AM05 run on PbGeGa₂F₁₀ (space group C2, monoclinic) (remark: doubtful) finished: hole mass (harmonic mean over directions) = 5.115 m_e
r2SCAN+D3(BJ) run on ZrSSe (space group Pmn21), sheet, 5 layers finished: hole mass (harmonic mean over directions) = 0.239 m_e
r²SCAN run on Pb₆Ca₄As₆O₂₄BrCl (space group P-3, trigonal) (remark: doubtful) finished: hole mass (harmonic mean over directions) = 1.550 m_e
r2SCAN+D3(BJ)-ATM run on SnTi₂O₆ (space group P-31m, trigonal) finished: hole mass (harmonic mean over directions) = 1.358 m_e
r2SCAN+D3(BJ) run on PtS₂ (space group R-3m, rhombohedral) finished: hole mass (harmonic mean over directions) = 0.931 m_e
GGA-PBEsol run on PbBiAsO5 (space group P-1) finished: hole mass (harmonic mean over directions) = 2.438 m_e, shear modulus (Hill average) = 21.69 GPa, Young's modulus (Hill average) = 52.83 GPa, highest zone-centre vibration of the computed cell = 799.1 cm⁻¹, Poisson's ratio (Hill average) = 0.218, longitudinal speed of sound in a polycrystal = 2.844 km/s
r²SCAN run on CsIF (space group I4/mmm, tetragonal) finished: hole mass (harmonic mean over directions) = 1.524 m_e
r²SCAN run on BaSr4Ta4O15 (space group P3m1) finished: hole mass (harmonic mean over directions) = 1.530 m_e
AK13 run on Ca₂KRbSb₂ (space group P4mm, tetragonal) (remark: doubtful) finished: hole mass (harmonic mean over directions) = 4.679 m_e
GGA-PBEsol run on Rb2TiBr4I2 (space group C2/m) (remark: doubtful) finished: hole mass (harmonic mean over directions) = 1.330 m_e
rVV10 run on RhClI2 (space group C2/m), sheet, 1 layer finished: hole mass (harmonic mean over directions) = 3.439 m_e
r²SCAN run on GaInAl₄P₄As₂ (space group Cm, monoclinic) finished: hole mass (harmonic mean over directions) = 0.295 m_e, energy of mixing from In5GaP4As2 and Al5GaP4As2 in the Cm structure = 5.529 meV/atom
r²SCAN run on Sn₂BaO₃ (space group Cmcm, orthorhombic) finished: hole mass (harmonic mean over directions) = 0.349 m_e
r²SCAN run on RhCs₄O₄ (space group I4/m, tetragonal) (remark: not the ground state) finished: hole mass (harmonic mean over directions) = 4.237 m_e, largest spin moment on one atom = 1.479 μB
r²SCAN run on Cd₅ZnSe₃Te₂S (space group Pm, monoclinic) finished: hole mass (harmonic mean over directions) = 0.248 m_e
LDA run on MoSeTe (space group P6₃mc, hexagonal), two-dimensional crystal, 2-layer stack (remark: doubtful) finished: hole mass (harmonic mean over directions) = 1.761 m_e